Computed values

Formula	Symmetry	System	Theory	Result
CuSi2BAs4	I-42m	-	r²SCAN	shear modulus 67 GPa; Young's modulus 163 GPa
Ba2TiNbO6	Fm-3m	(100) facet	r²SCAN	surface energy 1.21 J/m²
GeAsTe	Pnna	-	HSE06+D3	calculated least direct gap 1.09 eV; density 5.65 g/cm³; energy above competing phases 44 meV/atom
SrMgSnO4	Pmc21	-	HSE06	calculated least direct gap 4.48 eV; calculated band gap with spin-orbit coupling 4.43 eV